Computed values

amorphous InGaZnO4 (cooled at 3 K/ps), O atom (neighbours Ga at 1.82 Å (which has 4 O), Zn at 2.04 Å (4 O), In at 2.15 Å (5 O); 4.0 Å from the defect) at an O vacancy (charge 0; the missing O was bonded to 2 In and 1 Zn; nearest metals Zn at 1.6 Å, In at 1.9 Å, In at 1.9 Å, Ga at 3.3 Å and Zn at 3.6 Å)
functional: r2SCAN ΔSCF
remark: not checked against measurements; a learned potential made the glass
oxygen 1s core-level binding energy minus its mean value in the film without defects: -0.23 eV

α-SnO (P4/nmm, No. 129), oxygen divacancy, charge +2, atom: O with 4 Sn at 2.15 to 2.43 Å, 2.4 Å from the defect
functional: HSE06 ΔSCF on r2SCAN geometries
remark: such values missed their lab check
ΔBE(O 1s) vs. defect-free bulk: 0.26 eV

amorphous oxide of In and Ga in the atomic ratio 1:1, O atom (of a hydroxyl; neighbours Ga at 1.88 Å (which has 4 O), Ga at 2.12 Å (5 O), In at 2.39 Å (6 O); H at 0.999 Å; 1.0 Å from the defect) at interstitial H (charge +1; as a hydroxyl; nearest metals Ga at 2.3 Å, Ga at 2.3 Å, Ga at 2.5 Å, Ga at 2.9 Å and In at 3.2 Å)
functional: LAK ΔSCF on r2SCAN geometries
remark: a learned potential made the glass; without the cell's charged background, about 0.2 eV higher per unit of positive charge
oxygen 1s core-level binding energy minus its mean value in the film without defects: 1.51 eV

dimerized Si(100) (2×1) with a monolayer of Cl, one on each dimer atom, O atom (in C4H12HfO4; bonded to C and Hf; one of 2 alike) of reacted Hf(OMe)4 (turned into C4H12Cl2HfO4 (with Cl2 from the slab, on Si)), surface concentration Γ = 0.85 nm⁻²
functional: r2SCAN ΔSCF on r2SCAN+rVV10 geometries
remark: not checked against measurements; other products may be lower
E$_{B}$(O 1s) − E$_{B}$(O 1s of O bonded to C and Hf in Hf(OMe)4 gas): -0.31 eV
initial-state part of the O 1s shift (relative to O bonded to C and Hf in gaseous Hf(OMe)4): 1.11 eV
final-state (screening) part of the O 1s shift (relative to O bonded to C and Hf in gaseous Hf(OMe)4): -1.42 eV

amorphous oxide of Ga and Zn in the atomic ratio 2:1, O atom (neighbours Ga at 1.86 Å (which has 4 O), Ga at 1.95 Å (5 O), Ga at 1.99 Å (3 O); 2.07 Å from the defect) at an O vacancy holding two H (charge 0; as two H on metals; the missing O was bonded to 3 Ga; nearest metals Ga at 1.6 Å, Ga at 2.2 Å, Ga at 3.1 Å, Zn at 3.2 Å and Ga at 3.3 Å)
functional: LAK ΔSCF on r2SCAN geometries
remark: not checked against measurements; a learned potential made the glass
oxygen 1s core-level binding energy minus its mean value in the film without defects: 0.50 eV

HfO2/SiO2 on Si0.75Ge0.25(001) strained to Si, O atom (bonded to 2 Si at 1.64 to 1.68 Å with an angle of 143°; 5.7 Å from the defect's centre; 0.1 Å into the Si0.75Ge0.25 from the Si0.75Ge0.25/SiO2 interface at the channel's upper face) at interstitial H (charge -1; 1.4 Å into the amorphous SiO2 from the Si0.75Ge0.25/SiO2 interface at the channel's upper face) in a stack
functional: r2SCAN ΔSCF on HSE06 geometries
remark: atoms' shifts narrowly missed their lab check; one small model of the interface; the alloy is an ordered stand-in; includes this model's interface dipole
O 1s core-level shift relative to the mean binding energy inside the defect-free amorphous SiO$_{2}$ on the channel's upper face: -1.36 eV

monoclinic HfO2 (P21/c), Si on Hf's site next to interstitial F, charge -1, atom: O with 1 Si at 1.60 Å and 2 Hf at 2.11 to 2.21 Å, 1.6 Å from the defect
functional: PBEsol ΔSCF on r2SCAN geometries
remark: such values missed their lab check
O 1s core-level shift relative to the same site in the perfect crystal: 1.26 eV
O 1s core-level binding energy shift relative to the average over O sites in the perfect crystal: 1.03 eV

In$_{2}$O$_{3}$ (amorphous), O atom (of a hydroxyl; neighbours In at 2.20 Å (which has 4 O), In at 2.50 Å (6 O), In at 2.52 Å (6 O); H at 0.993 Å; 0.99 Å from the defect) at interstitial H (charge -1; as a hydroxyl; nearest metals In at 2.3 Å, In at 2.6 Å, In at 2.7 Å, In at 2.8 Å and In at 3.0 Å)
functional: HSE06 ΔSCF on r2SCAN geometries
remark: a learned potential made the glass; it may ionize in a larger cell; metals trap two of the electrons, and in HSE06 such forms are almost never as stable as charge +1; includes a lasting rearrangement of the glass; without the cell's charged background, about 0.2 eV higher per unit of positive charge
oxygen 1s core-level binding energy minus its mean value in the film without defects: 0.89 eV